{"compound": "gaseous RuCl2(OH)", "system": "name: dichloro(hydroxo)ruthenium", "method": "ωB97X-D3(BJ)", "remark": "a ground state's spin is unsure", "shortest central atom–ligand distance d(Ru–Cl) [Å]": 2.198, "longest center-to-ligand Ru–Cl distance [Å]": 2.226, "r(Ru-O) [Å]": 1.845, "Cl–Ru–Cl angle [degrees]": 112, "smallest angle subtended at ruthenium by its chlorine and oxygen neighbours [degrees]": 98, "maximum Cl-Ru-O angle [degrees]": 149}